Computed values

Formula  Method  Remark  G_ads (harmonic), 10 Pa, 200 °C [eV]  G_ads (harmonic), 10 Pa, 300 °C [eV]  G_ads (harmonic), 10 Pa, 400 °C [eV]
SiClI3 adsorbed on CoSi2(110) exposing both Co and Si atoms  rev-vdW-DF2  this method missed its lab check on binding energies  0.20  0.46  0.73
Al(CH3CH(CH2)CH3)2Cl adsorbed on the Al/Ru-terminated RuAl(110) surface  rev-vdW-DF2  this method missed its lab check on binding energies  -1.11  -0.79  -0.47
HBr adsorbed on Al-terminated D023-ZrAl3(110)  rev-vdW-DF2  this method missed its lab check on binding energies  0.69  0.89  1.09
C2H4 adsorbate on Al/Cu-terminated η2-CuAl(001) slab (axes b < c < a)  rev-vdW-DF2  this method missed its lab check on binding energies  -0.15  0.10  0.35